Simulation summary

When the C self-interstitial next to H at an interstitial site in 4H-SiC (minimum-energy configuration at every charge state) is calculated with DFT-HSE06 (remark: not checked against measurements), the relaxation volume in charge state +1 with the Fermi level at the valence band maximum is 13.2 Å^3, the ΔV_rel (q = +1, EF = EC) is 13.6 Å^3, the strain derivative of the defect formation energy, dE_f/dε, for biaxial tension in the (001) plane, q = +1, EF at the VBM is -374 meV/%, the minimum ∂E_form/∂ε over orientations, uniaxial tension along [100] with lateral relaxation, charge state +1, Fermi level at Ev is -179 meV/% and the upper limit over orientations of the formation energy vs. tensile strain slope, uniaxial stress along [100], charge +1, Fermi energy at the valence band edge is -86 meV/%.
When Mn substituting for Hf in baddeleyite-type HfO2 (minimum-energy configuration at every charge state) is calculated with DFT-r2SCAN (remark: not checked against measurements), the relaxation volume in charge state -1 with the Fermi level at the valence band maximum is 0.2 Å^3 and the ΔV_rel (q = -1, EF = EC) is -0.6 Å^3.
We ran DFT-r2SCAN on Ir at an interstitial site in Si-I (minimum-energy configuration at every charge state) and found that its relaxation volume in charge state -1 with the Fermi level at the valence band maximum is 8.1 Å^3, its ΔV_rel (q = -1, EF = EC) is 10.9 Å^3, its strain derivative of the defect formation energy, dE_f/dε, for biaxial tension in the (001) plane, q = -1, EF at the VBM is -62 meV/% and its rate of change of formation energy with axial tensile strain, stress applied along [110] only, charge -1, electron chemical potential at the valence band maximum is -29 meV/%.